compound; case; theory; remark; adsorption energy for molecular (undissociated) adsorption, negative if favourable [eV]
methylated a-SiO2 slab modeling SiOCH, bearing 2.8 Si-CH3 groups and 1.4 OH groups per nm²; "H2 adsorbed on a full inhibitor layer of bis(dimethylamino)dimethylsilane (bound by SiMe2(NMe2)2 + H* → SiC4H12N* + C2H7N; 0.7 per nm²), 1.45 nm² supercell"; ωB97M-V//r2SCAN+rVV10; "r2SCAN+rVV10 missed its lab check on layers' densities and losses; one patch of a glass that a learned potential made; the slab may have a lower form"; -0.07
bare Ru(0001) surface; "bis(ethylcyclopentadienyl)ruthenium adsorbed on a full inhibitor layer of chlorotrimethylsilane (bound by SiMe3Cl → SiC3H8Cl* + ½ H2; 1.9 per nm²), less one molecule per cell,, 1.57 nm² supercell"; r2SCAN+rVV10; "not checked against measurements; includes a rearrangement of the surface; the inhibitors move aside, over an unknown barrier; the reference layer relaxed to a lower form"; -1.73
bare W(110) surface; "HfI4 adsorbed on a full inhibitor layer of butanal (bound by butanal → C4H7O* + ½ H2; 4.0 per nm²), less one molecule per cell,, 1.48 nm² supercell"; rev-vdW-DF2//r2SCAN+rVV10; not checked against measurements; -1.59
amorphous Si3N4 with 4.3 NH2 and 4.3 NH per 100 Å² of surface; "TiCl4 adsorbed on a full inhibitor layer of acetic acid (bound by AcOH + NH2* → C2H3O2* + NH3; 4.3 per nm²), less one molecule per cell,, 1.16 nm² supercell"; ωB97M-V//r2SCAN+rVV10; "not checked against measurements; one patch of a glass that a learned potential made; the slab has a lower form"; -1.52